DFT results

Calculations on orthorhombic Ba3CoNbO7 (Aea2) with DFT (r2SCAN) yield a highest spin moment of any atom of 2.850 μB.
Calculations on trigonal ordered W0.5Mo0.5Al5 (P312) with DFT (r2SCAN) yield a mean density of states in a window of roughly ±0.4 eV centred on EF of 0.177 states/eV per atom.
With hybrid DFT (HSE06), we obtain for rhombohedral LiLa2FeO6 (R-3) a highest spin moment of any atom of 2.597 μB.
With PBE+D3(BJ), we obtain for tetragonal Pb2CGe (P-4m2) (remark: without LO-TO splitting) a highest optical phonon frequency at Γ of 413 cm⁻¹.